Calculated properties

perovskite LaAlO3, (001) film at -3% biaxial strain, space group I4/mcm, pseudocubic axes a ≤ b
functional: DFT-LDA
remark: the same calculation in PBEsol on the r2SCAN+rVV10 structure missed its lab check
optical permittivity along a: 4.68
optical permittivity along b: 4.68
optical permittivity along c: 4.91